DFT-r2SCAN gives ScHf2InN (P4/mmm) an average QTAIM charge of Sc of 1.42 e, an average QTAIM charge of Hf of 1.15 e, an average QTAIM charge of In of -1.62 e and an average QTAIM charge of N of -2.11 e.
DFT-r2SCAN gives Mg₂₃La₆S (Fm3̄m) an average QTAIM charge of La of 1.10 e, an average QTAIM charge of Mg of -0.22 e and an average QTAIM charge of S of -1.58 e.
r²SCAN+U+rVV10 predicts that CrRbCs₂Cl₆ (Fm3̄m) has an average QTAIM charge of Cs of 0.89 e, an average QTAIM charge of Rb of 0.85 e, an average QTAIM charge of Cr of 1.68 e and an average QTAIM charge of Cl of -0.72 e.
DFT-r2SCAN gives CrFe2Ni6 (Fmmm) an average QTAIM charge of Cr of 0.76 e, an average QTAIM charge of Fe of 0.29 e and an average QTAIM charge of Ni of -0.22 e.
DFT-r2SCAN predicts that Li4MnNp3Se8 (R-3m) has an average QTAIM charge of Li of 0.91 e, an average QTAIM charge of Mn of 1.19 e, an average QTAIM charge of Np of 1.82 e and an average QTAIM charge of Se of -1.29 e.
DFT-r2SCAN gives MgBaSi (Pnma) an average QTAIM charge of Ba of 1.14 e, an average QTAIM charge of Mg of 1.41 e and an average QTAIM charge of Si of -2.55 e.
DFT-r2SCAN gives K6Na14ZnTl18 (Pm-3) an average QTAIM charge of K of 0.71 e, an average QTAIM charge of Na of 0.76 e, an average QTAIM charge of Zn of 0.06 e and an average QTAIM charge of Tl of -0.83 e.
DFT-r2SCAN predicts that SnRh₃H (Pm3̄m) has an average QTAIM charge of Rh of -0.26 e, an average QTAIM charge of Sn of 0.90 e and an average QTAIM charge of H of -0.12 e.
r²SCAN+rVV10 predicts that AuCs₄I₇ (C2/m) has an average QTAIM charge of Cs of 0.82 e, an average QTAIM charge of Au of 0.06 e and an average QTAIM charge of I of -0.48 e.
r²SCAN+U gives MnCr2TeO8 (Cmmm) an average QTAIM charge of Mn of 2.05 e, an average QTAIM charge of Cr of 1.94 e, an average QTAIM charge of Te of 3.47 e and an average QTAIM charge of O of -1.17 e.
r²SCAN+rVV10 gives C₂₄H₃₂N₁₀NiO₁₀ (P1̄) an average QTAIM charge of Ni of 1.30 e, an average QTAIM charge of C of 0.56 e, an average QTAIM charge of O of -1.27 e, an average QTAIM charge of N of -1.32 e and an average QTAIM charge of H of 0.35 e.
DFT-r2SCAN gives monoclinic Na₂B₁₂H₁₂ an average QTAIM charge of Na of 0.90 e, an average QTAIM charge of B of 0.50 e and an average QTAIM charge of H of -0.65 e.
DFT-r2SCAN predicts that TiAgEuO₄ (Pbcm) has an average QTAIM charge of Ag of 0.67 e, an average QTAIM charge of Eu of 2.06 e, an average QTAIM charge of Ti of 2.29 e and an average QTAIM charge of O of -1.26 e.
DFT-r2SCAN predicts that La2Ni2GeSi (P-6m2) has an average QTAIM charge of La of 1.51 e, an average QTAIM charge of Ni of -0.68 e, an average QTAIM charge of Ge of -0.87 e and an average QTAIM charge of Si of -0.79 e.
r²SCAN+rVV10 gives C6H8Cu2I2N2 (P-1) an average QTAIM charge of N of -1.22 e, an average QTAIM charge of H of 0.15 e, an average QTAIM charge of Cu of 0.43 e, an average QTAIM charge of C of 0.22 e and an average QTAIM charge of I of -0.46 e.
DFT-r2SCAN predicts that Ba2Mg17 (R-3m) has an average QTAIM charge of Ba of 1.06 e and an average QTAIM charge of Mg of -0.12 e.